{"compound": "ilmenite-type ZnTiO3", "measured": "band gap 3.1 eV", "method": "DD-r²SCANH", "calculated max. energy gap near EF [eV]": 5.041, "calculated occupied-unoccupied gap [eV]": 5.041}